r2SCAN + Landauer transport run on cobalt on the Ru sublattice at the Σ3 (112)[1-10] symmetric tilt grain boundary in RuAl with the CsCl structure, solute coverage 4.59 atoms/nm² (remark: this method missed its lab check on pure metals' clean boundaries; the solute changed the boundary's structure; what a magnetic solute adds depends strongly on the functional; may not be converged) finished: specific resistance of one spin channel alone (spin up) = 3.09 fΩ m², specific resistance of one spin channel alone (spin down) = 2.59 fΩ m²